With HSE06, we obtain for tetragonal Pu2SOF2 (P-4m2, No. 115) (P-4m2 site ordering, fraction of unlike pairs = 33%) (remark: doubtful) a calculated band gap of 2.48 eV.

With PBEsol, we obtain for rhombohedral TiMoCN (R3m, No. 160) a formation energy from the elements of -0.85 eV per atom.

Calculations on orthorhombic TaWN2 (Imm2, No. 44) with BEEF-vdW yield an atomic volume of 10.7 Å³/atom.

Calculations on orthorhombic NaFeF3 (Cmcm, No. 63) ([010] axis strained uniaxially by -1%) with SevenNet-0 (machine-learned potential) yield a strain energy of 0.216 meV per atom and a uniaxial stress (tension positive) of -0.561 GPa.

With HSE06, we obtain for trigonal Ga6P2AsSb3 (P3m1, No. 156) ((0001) biaxial strain, ε = +2%) an atomic volume of 25.6 Å³/atom.

Calculations on cubic Ta (Fd-3m, No. 227) with BLYP yield an electronic DOS in a window of about ±0.2 eV centered on the Fermi energy of 1.228 states/eV per atom, a GH of 53.15 GPa, a Young's modulus (Voigt–Reuss–Hill average) of 145.8 GPa, a C11 of 256.9 GPa, a C12 of 154.8 GPa and a C44 of 54.59 GPa. In the lab, Ta (bcc, Im-3m) shows a shear modulus of 69.2 GPa (polycrystal, 298 K) and a Young's modulus of 188 GPa.

Calculations on LaCu4Sn2 (I4/mcm) (on the lattice of SrCu4Sn2) with r2SCAN yield a bulk modulus of 91 GPa.

With PBEsol, we obtain for cubic Co3Ga (Pm-3m, No. 221) (ε_biax = +2% in the (001) plane, all other strains zero) an orbital magnetic moment μL of the most magnetic species of 0.091 Bohr magnetons, a strain energy of 11.20 meV per atom and an average of the two in-plane principal stresses (tension taken as positive) of 7.886 GPa.

Calculations on rhombohedral Mg2Zn5Se2Te5 (R3m, No. 160) (keeping the Mg2Cd5Se2Te5 lattice) with r2SCAN yield an electron effective mass of 0.12 m_e.

Calculations on Ge3STe2 (Cm) with PBEsol yield a calculated band gap of 0.46 eV.

Calculations on monoclinic SiTe2 (P21/c, No. 14) with rev-vdW-DF2 yield an atomic volume of 32.9 Å³/atom.

With HLE17, we obtain for In4S2Se3Te (Pm) an onset of the high-absorption region (α ≥ 10/μm) of 2.161 eV, a reflectivity R(λ = 589 nm) of 29.41 %, a real part of the complex refractive index at 589 nm of 3.310, an extinction coefficient κ (λ = 589 nm) of 0.425, a real part of the complex refractive index at 193 nm of 1.952 and an extinction coefficient κ (λ = 193 nm) of 1.676.

With HSE06+D3(BJ), we obtain for triclinic PtTa2Te6 (P-1, No. 2) a calculated band gap of 0.00 eV.

With Stillinger-Weber (force field), we obtain for Hg2CdSeTe2 (P3m1) a bulk modulus of 46 GPa.

Calculations on tetragonal RbSiO (I4/mmm, No. 139) with LDA yield a formation energy from the elements of -1.08 eV per atom.

With r2SCAN, we obtain for hexagonal MnFeGe ([1-100] axis strained uniaxially by +2%) an atomic volume of 13.1 Å³/atom.

With r2SCAN+rVV10, we obtain for monoclinic HfMoSn2Se8 (C2/m, No. 12) ((010) biaxial strain, ε = -0.75%) a magnetic moment of 0.16 μ_B/atom.

With PBEsol, we obtain for monoclinic YCuGa (C2/m, No. 12) (keeping the YAgGa lattice) a Debye temperature from elastic wave velocities of 296.6 K.

Calculations on C5H10F6N2O4Se2 (P21/c) with vdW-DF-cx (remark: doubtful: it includes the strain energy of another functional's geometry) yield a formation energy from the elements of -0.56 eV per atom.

With r2SCAN, we obtain for cubic PdCu4Ag (F-43m, No. 216) a formation energy from the elements of 0.00 eV per atom.

Calculations on triclinic Mg3ZnIn2P2N8 (P1, No. 1) with AM05 yield a calculated band gap of 1.85 eV.

Calculations on stannite-type CuMn2InSe4 with LC-ωPBE yield a calculated band gap of 6.46 eV.

With vdW-DF2, we obtain for Ti4Pd (I4/mmm) an electronic DOS in a window of about ±0.2 eV centered on the Fermi energy of 1.425 states/eV per atom.

With MACE-MPA-0 (machine-learned potential), we obtain for orthorhombic Hf2PdN (Cmcm, No. 63) ([100] axis strained uniaxially by +1%) a strain energy of 0.999 meV per atom and a uniaxial stress (tension positive) of 2.142 GPa.